Simulation summary

BaOSeZn [Pm], biaxial ε_∥ = +1.5%, (001) plane
functional: PW91
directional harmonic mean hole mass ⟨1/m_h*⟩⁻¹: 0.706 mₑ

AgAlF₅K [Pmmm], [001], [100] shear strain component = +1.12%
functional: PBE+D3
remark: doubtful
directional harmonic mean hole mass ⟨1/m_h*⟩⁻¹: 5.240 mₑ

NaLi2O3 [Amm2]
functional: DFT (PBEsol)
directional harmonic mean hole mass ⟨1/m_h*⟩⁻¹: 2.551 mₑ

AlIn₂N₃ [P3̄m1], at 8 gigapascals
functional: DFT (PBEsol)
remark: doubtful
directional harmonic mean hole mass ⟨1/m_h*⟩⁻¹: 0.669 mₑ

Al4Se3S [P3m1]
functional: DFT-LDA
directional harmonic mean hole mass ⟨1/m_h*⟩⁻¹: 0.418 mₑ

ordered WSe₀.₅Te₁.₅ [P3̄m1]
functional: DFT (PBE)
directional harmonic mean hole mass ⟨1/m_h*⟩⁻¹: 0.645 mₑ

CdZn4O5 [Cm], +0.8% biaxial strain in the (001) plane
functional: DFT (PBEsol)
remark: doubtful: the gap is so narrow that the bands may be inverted
directional harmonic mean hole mass ⟨1/m_h*⟩⁻¹: 0.182 mₑ

ordered Mg₀.₃₇₅Zn₀.₂₅Cd₀.₃₇₅Te [Pm]
functional: DFT (PBE)
directional harmonic mean hole mass ⟨1/m_h*⟩⁻¹: 0.265 mₑ